First-principles data

CdMg<sub>3</sub>Te<sub>4</sub> [P-43m], gadolinium-for-cadmium substitution (Gd<sub>Cd</sub>), ordered alloy by DD-RSH-CAM -> shortest Gd–Te separation, defect charge 0 2.98 angstrom, Gd dopant offset from the lattice site at q = 0 0.47 angstrom, shortest Gd–Te separation, defect charge -1 2.98 angstrom, Gd dopant offset from the lattice site at q = -1 0.48 angstrom